Calculated properties

PBEsol run on LiFe3NiP12 (R-3) finished: mean linear thermal expansion at 300 K in the full quasi-harmonic approximation by PBEsol = 10.0 10⁻⁶/K, share of the other modes' expansion at 300 K that stiffening modes cancel, by PBEsol = 1 %
PBEsol run on NaCl-type LaO finished: mean linear thermal expansion at 300 K in the full quasi-harmonic approximation by PBEsol = 10.2 10⁻⁶/K, share of the positive part of the expansion at 300 K that modes with a negative Grüneisen parameter cancel, by PBEsol = 1 %
PBEsol run on Sn2ThLu3C2 (P3m1) finished: mean linear thermal expansion at 300 K in the full quasi-harmonic approximation by PBEsol = 10.3 10⁻⁶/K, share of the other modes' expansion at 300 K that stiffening modes cancel, by PBEsol = 0.0 %
PBEsol run on Au3Ra2Ge5 (Ibam) finished: mean linear thermal expansion at 300 K in the full quasi-harmonic approximation by PBEsol = 20.4 10⁻⁶/K, share of the other modes' expansion at 300 K that stiffening modes cancel, by PBEsol = 0.0 %, mismatch with 21 × 10⁻⁶/K of the mean linear thermal expansion at 300 K by PBEsol = 3.1 10⁻⁶/K
PBEsol run on RhSmSi3 (I4mm) finished: mean linear thermal expansion at 300 K in the full quasi-harmonic approximation by PBEsol = 9.4 10⁻⁶/K
PBEsol run on Ga7Zn4Ca3 (Immm) finished: mean linear thermal expansion at 300 K in the full quasi-harmonic approximation by PBEsol = 25.4 10⁻⁶/K, share of the other modes' expansion at 300 K that stiffening modes cancel, by PBEsol = 0.0 %, mismatch with 21 × 10⁻⁶/K of the mean linear thermal expansion at 300 K by PBEsol = 1.2 10⁻⁶/K
PBEsol, fully quasi-harmonic run on Ru2AcSi2 (I4/mmm) finished: mean linear thermal expansion at 300 K in the full quasi-harmonic approximation by PBEsol = 7.5 10⁻⁶/K
PBEsol, fully quasi-harmonic run on Os2TaDy (Fm-3m) finished: mean linear thermal expansion at 300 K in the full quasi-harmonic approximation by PBEsol = 6.7 10⁻⁶/K
PBEsol run on CsCl-type PdLu finished: mean linear thermal expansion at 300 K in the full quasi-harmonic approximation by PBEsol = 13.8 10⁻⁶/K, share of the other modes' expansion at 300 K that stiffening modes cancel, by PBEsol = 0.0 %
PBEsol run on Rh3GdB2 (P6/mmm) finished: mean linear thermal expansion at 300 K in the full quasi-harmonic approximation by PBEsol = 10.2 10⁻⁶/K, share of the other modes' expansion at 300 K that stiffening modes cancel, by PBEsol = 0.0 %
PBEsol run on Ba3BiN (P63/mmc) finished: mean linear thermal expansion at 300 K in the full quasi-harmonic approximation by PBEsol = 19.5 10⁻⁶/K, share of the other modes' expansion at 300 K that stiffening modes cancel, by PBEsol = 0.0 %, adiabatic warming under pressure at 300 K by PBEsol = 13.2 K/GPa
PBEsol run on Na3TbCd2Pb2 (Fmm2) finished: mean linear thermal expansion at 300 K in the full quasi-harmonic approximation by PBEsol = 28.8 10⁻⁶/K, share of the positive part of the expansion at 300 K that modes with a negative Grüneisen parameter cancel, by PBEsol = 0.0 %, adiabatic warming under pressure at 300 K by PBEsol = 13.8 K/GPa
PBEsol, fully quasi-harmonic run on TiTaB4 (Immm) finished: mean linear thermal expansion at 300 K in the full quasi-harmonic approximation by PBEsol = 5.1 10⁻⁶/K
PBEsol run on Pt2PdTa (Pmmn) finished: mean linear thermal expansion at 300 K in the full quasi-harmonic approximation by PBEsol = 8.1 10⁻⁶/K, share of the other modes' expansion at 300 K that stiffening modes cancel, by PBEsol = 0.0 %, mismatch with 8 × 10⁻⁶/K of the mean linear thermal expansion from 300 to 1000 K by PBEsol = 0.0 10⁻⁶/K
PBEsol, fully quasi-harmonic run on LuPO4 (Cmcm) finished: mean linear thermal expansion at 300 K in the full quasi-harmonic approximation by PBEsol = 8.3 10⁻⁶/K; vs measured: LuPO4 (zircon, I41/amd): linear thermal expansion coefficient 6.2 10⁻⁶/K (293 to 1273 K, dilatometer)
PBEsol run on Pd2KSi2 (I4/mmm) finished: mean linear thermal expansion at 300 K in the full quasi-harmonic approximation by PBEsol = 24.7 10⁻⁶/K, share of the other modes' expansion at 300 K that stiffening modes cancel, by PBEsol = 0.0 %
PBEsol run on Co3GdB2 (P6/mmm) finished: mean linear thermal expansion at 300 K in the full quasi-harmonic approximation by PBEsol = 8.5 10⁻⁶/K, share of the positive part of the expansion at 300 K that modes with a negative Grüneisen parameter cancel, by PBEsol = 0.0 %
PBEsol run on Nd3B2N4 (Immm) finished: mean linear thermal expansion at 300 K in the full quasi-harmonic approximation by PBEsol = 8.1 10⁻⁶/K, absolute value of the mean linear thermal expansion at 300 K by PBEsol = 7.8 10⁻⁶/K
PBEsol run on Ir3Mg2Ge (P63/mmc) finished: mean linear thermal expansion at 300 K in the full quasi-harmonic approximation by PBEsol = 11.0 10⁻⁶/K, share of the other modes' expansion at 300 K that stiffening modes cancel, by PBEsol = 4 %
PBEsol run on Pd5HoGe (P4/mmm) finished: mean linear thermal expansion at 300 K in the full quasi-harmonic approximation by PBEsol = 11.1 10⁻⁶/K, share of the positive part of the expansion at 300 K that modes with a negative Grüneisen parameter cancel, by PBEsol = 0.0 %
PBEsol run on Pd3Th2Ge4 (Amm2) finished: mean linear thermal expansion at 300 K in the full quasi-harmonic approximation by PBEsol = 12.5 10⁻⁶/K, share of the other modes' expansion at 300 K that stiffening modes cancel, by PBEsol = 0.0 %
PBEsol, fully quasi-harmonic run on In3Ho (Pm-3m) finished: mean linear thermal expansion at 300 K in the full quasi-harmonic approximation by PBEsol = 19.7 10⁻⁶/K
PBEsol run on ordered Ba0.5Ca0.5 (Pm-3m) finished: mean linear thermal expansion at 300 K in the full quasi-harmonic approximation by PBEsol = 21.6 10⁻⁶/K, share of the other modes' expansion at 300 K that stiffening modes cancel, by PBEsol = 0.0 %
PBEsol run on SnPa5Sb3 (P63/mcm) finished: mean linear thermal expansion at 300 K in the full quasi-harmonic approximation by PBEsol = 9.1 10⁻⁶/K, share of the other modes' expansion at 300 K that stiffening modes cancel, by PBEsol = 0.0 %, mismatch with 8 × 10⁻⁶/K of the mean linear thermal expansion from 300 to 1000 K by PBEsol = 1.5 10⁻⁶/K